According to GFN1-xTB (tight binding), In₄BP₅ [No. 8] ((001) biaxial strain, ε = +2%) has a volume per atom of 23.7 A^3/atom. According to GGA-PBEsol, Cd₂MgPb [No. 194] has a volume per atom of 25.8 A^3/atom. At the GGA-PBE level, V₃Hf₂Ta₃C₈ [No. 6] (biaxially strained by +3% in the (100) plane, cell otherwise fixed) (remark: doubtful) shows an E_strain of 38.34 meV/atom. According to PBE+D3(BJ), AuInI₄ [No. 12] (P = 1 GPa) has a distance from I to its farthest first-shell neighbor of 3.088 Å and a relative volume variation of -4.882 %. According to GGA-PBE, CoPd [Pmm2] (no spin) has a DOS near E_F (about ±0.2 eV) of 2.851 states/eV per atom. According to GGA-PBE, AlSc₂N₃ [No. 71] (remark: without LO-TO splitting) has a highest phonon wavenumber at q = 0 (without LO–TO splitting) of 611 cm⁻¹. At the DFT-LDA level, ordered Al₀.₇₅Ga₀.₂₅Sb₀.₅As₀.₅ [No. 35] shows a hole eff. mass (directional harmonic avg.) of 0.179 m₀. At the DFT-LDA level, PbSnSbCl [No. 38] shows a DOS near E_F (about ±0.2 eV) of 0.340 states/eV per atom and a Fermi-surface average of v_F of 6.838 10⁵ m/s.